Calculated properties

At the PBEsol level, 2H-YCuO₂ (-1.6% uniaxial strain along [0001]) shows a static dielectric constant of 11.0.